Calculated properties

Ca₂PtNi₃ (R-3m), neutral Cᵢ center, 24-atom supercell, elemental reference states by PET-OMat-S (machine-learned potential) → formation energy 0.26 eV
Sc₃BiSbTe (C2) by SOGGA (remark: doubtful: it includes the strain energy of another functional's geometry) → formation energy -0.96 eV per atom